DFT results

optB88-vdW//rev-vdW-DF2 predicts that CFO* → CF* + O* on Ir(211) (remark: the same calculation in rev-vdW-DF2 missed its lab check) has an activation barrier from the adsorbed reactant of 1.65 eV.
ωB97M-V/SMD//B3LYP-D4 predicts that the cleavage of the Ge–O bond by aqueous HF₂⁻ in the GeH₂(SiH₃)-OH cluster model of SiGe (3 further explicit waters, etchant at 1 mol/L, associative path) (remark: this method missed its lab check) has a Gibbs energy of the reactant complex relative to the separated reactants (25 °C) of 20.8 kJ/mol, a Gibbs energy of the first intermediate relative to the separated reactants (adduct, 25 °C) of 38.0 kJ/mol, a Gibbs energy of the second transition state relative to the separated reactants (2 H transfers, 25 °C) of 50.3 kJ/mol, a Gibbs energy of the second intermediate relative to the separated reactants (adduct, 25 °C) of 19.1 kJ/mol and a Gibbs energy of the product complex relative to the separated reactants (25 °C) of 4.6 kJ/mol.
r2SCAN with semicore states gives an O atom (bonded to 1 In, 1 Ga and 1 Zn at 1.83 to 2.16 Å) in a-In–Ga–Zn–O with cation ratio In:Ga:Zn = 4:2:3 (defect-free, quenched sample 3) (remark: such values missed their lab check; a learned potential made the glass) a quadrupole coupling C_Q of ¹⁷O of 2.85 MHz.
optB88-vdW//r2SCAN+rVV10 predicts that an inhibitor layer of trimethoxy(propyl)silane (bound by Si(nPr)(OMe)3 → SiC5H13O2* + CH2O* + ½ H2) on bare W(110) surface (1.48 nm² cell) (remark: r2SCAN+rVV10 missed its lab check on layers' densities and losses; its electronic state is in doubt) has a saturation coverage (until sites run out or further molecules gain over 1.8 eV less than the first) of 2.0 molecules per nm².
PBEsol Born charges predicts that the cell's unreacted Si-H bonds (8, held in place) around the step SiH2Cl2(g) → SiH2Cl* + Cl* (at two bonded surface atoms (bare Si and bare Si)) on H/Si(110) (H-capped everywhere but the reacting site) (1.3 nm² cell) (remark: not checked against measurements; the product may have lower forms; rough, from few k-points) has a summed infrared intensity of their stretches (after the step, field normal to the surface) of 37 km/mol.
PBE0-D3(BJ) gives the gas-phase reaction GeH3Br → GeH3 + Br a Ge-Br distance to the leaving ligand in the reactant of 2.306 Å, a total Wiberg-Mayer bond order to the leaving ligand of 0.94, a relaxed force constant of the bond that breaks of 208 N/m, a Bader charge on the leaving ligand in the reactant of -0.50 e and an electronic dissociation energy to unrelaxed fragments of 361 kJ/mol.
harmonic transition-state theory on rev-vdW-DF2 gives the reaction RuH(PF3)3* → RuH(PF3)2* + PF3* on Al-terminated RuAl(100) (remark: this method missed its lab check on barriers; an adsorbate has partly split; only an estimate, as no saddle converged) a log10 of the backward rate constant in s⁻¹ (300 °C, per site at unit coverages) of -2.6.
r2SCAN on r2SCAN+rVV10 geometries gives an isolated slab with 2 metal-atom layers built from bulk P42/nmc HfO₂ in the (110) orientation (indexed on a 3.6 × 3.6 × 5.2 Å cell, with 2 × (O replaced by 2 F) on each face per 26 Å² cell) (remark: not checked against measurements) an energy of the crystal that it was cut from relative to the bulk monoclinic (P21/c) phase of 147.5 meV per cation.
HSE06 on r2SCAN+rVV10 geometries gives tetragonal (P42/nmc) ZrO2 with Lu on 12.5% of the cation sites and Nb on 12.5% of the cation sites (stress-free, one quasi-random Zr24Lu4Nb4O64 cell) (remark: not checked against measurements) a highest filled level relative to the polar Pca21 phase's (aligned at the anions) of -0.10 eV and a lowest empty level relative to the polar Pca21 phase's (aligned at the anions) of 0.11 eV.
PBEsol on r2SCAN geometries predicts that an Ir(Ti) center in titanium trialuminide [I4/mmm] (rich limits set by the pure elements or spontaneous vacancies, ignoring other compounds) (remark: not checked against measurements) has a solution energy (Ti-rich, Ir from bulk Ir) of 0.22 eV and a solution energy (Al-rich, Ir from bulk Ir) of -1.40 eV.
LAK on r2SCAN geometries predicts that an In atom (bonded to 5 O and 1 H; to 6 O without the defect; 2.01 Å from the defect) at an O vacancy holding one H (charge -1; as H on metal; the missing O was bonded to 2 In and 1 Zn; nearest metals In at 1.6 Å, In at 2.1 Å, In at 2.2 Å, Zn at 2.6 Å and Zn at 3.1 Å) in amorphous In-Ga-Zn oxide (In:Ga:Zn = 3:1:1) (remark: such values missed their lab check, which had only other elements; a learned potential made the glass; it may ionize in a larger cell; metals trap two of the electrons, and in HSE06 such forms are almost never as stable as charge +1) has a quadrupole coupling C_Q of ¹¹⁵In of -170 MHz.
HSE06 predicts that interstitial C near the interface of SiO2 on the polar faces of 4H-SiC (6.8 Å into the 4H-SiC from interface 1, the Si face, (0001), of 4H-SiC against SiO2, bonded to 1 C + 2 Si at charge +2, bonded to 1 C + 3 Si at charge -2) (remark: one site in one model; this method missed its lab check; includes rebonding) has a vertical level above valence band of 4H-SiC (charge -1 to -2) of 3.79 eV, a relaxation energy after the vertical transition (charge -1 to -2) of 1.03 eV, a vertical level above valence band of 4H-SiC (charge -2 to -1) of 2.18 eV, a relaxation energy after the vertical transition (charge -2 to -1) of 0.58 eV and a mass-weighted displacement ΔQ between the charge states (-1/-2) of 11.2 amu^½ Å.
LDA predicts that NaCl-type MgO with 4 Be substituted for Mg per 16 formula units (one quasi-random cell, (111) film at -2% biaxial strain, space group P1, pseudocubic axes a ≤ b ≤ c) (remark: not checked against measurements; for one orientation of the dopants; includes local shifts around the defects) has a mean polar displacement of Mg along a of 0.027 Å, a mean polar displacement of Mg along b of 0.038 Å, a mean polar displacement of Mg along c of 0.016 Å and an ionic polarization from formal charges of 35.1 μC/cm².
rev-vdW-DF2 gives adsorbed CO on the Si-terminated (011) surface of MnP-type RhSi (axis convention b < a < c) a zero-point energy change on adsorption of 0.06 eV, a net Bader charge on the adsorbate of -0.22 e, a work function change on adsorption (one adsorbate per 1.58 nm²) of 0.12 eV and a highest harmonic wavenumber of the adsorbate of 1861 cm-1.
r2SCAN-D4//ωB97X-D3(BJ) predicts that the gas-phase dissociative ionization e⁻ + ZnEt(OSiH3) → Zn(OSiH3)⁺ + C2H5 + 2 e⁻ (remark: not checked against measurements) has a thermochemical threshold energy at 0 K of 11.67 eV.
transition-state theory on rev-vdW-DF2//r2SCAN+rVV10 gives tricarbonyl(trimethylenemethane)ruthenium adsorbed on a full inhibitor layer of butylamine (bound by BuNH2 → C4H11N*; 1.7 per nm²) on amorphous Si₃N₄ with surface densities of 4.3 NH₂ and 4.3 NH per nm² (1.16 nm² cell, gas at 10 Pa) (remark: not checked against measurements; one patch of a glass that a learned potential made; the reference layer relaxed to a lower form; the slab has a lower form; with estimated vibrations) a log10 of the equilibrium fractional coverage by the intact molecule, ignoring reactions (250 °C) of -8.0.